Simulation summary

PET-OMAD-S (machine-learned potential) predicts that Ga2Al3N5 [I4/mmm] has a mean lattice thermal conductivity at 300 K of 21.06 W/(m K), a lattice thermal conductivity across the c axis at 300 K of 22.94 W/(m K) and a mean lattice thermal conductivity at 300 K with a single isotope of each element of 21.16 W/(m K).
PET-OMat-S (machine-learned potential) predicts that LiBeN [P2_1/c] has a mean lattice thermal conductivity at 300 K of 13.96 W/(m K) and a mean lattice thermal conductivity at 300 K with a single isotope of each element of 14.24 W/(m K).
PET-OMat-S+D3(BJ) (machine-learned potential) gives ordered Sc0.4In0.4Al0.2N [R-3m] (under 1.5 GPa pressure) a mean lattice thermal conductivity at 300 K of 9.284 W/(m K), a lattice thermal conductivity across the c axis at 300 K of 9.971 W/(m K), a lattice thermal conductivity along the c axis at 300 K of 7.911 W/(m K) and a mean lattice thermal conductivity at 300 K with a single isotope of each element of 9.292 W/(m K).
PBEsol gives Zr3GeO8 [C2/m] (remark: doubtful) a mean lattice thermal conductivity at 300 K of 5.703 W/(m K) and a mean lattice thermal conductivity at 300 K with a single isotope of each element of 5.737 W/(m K).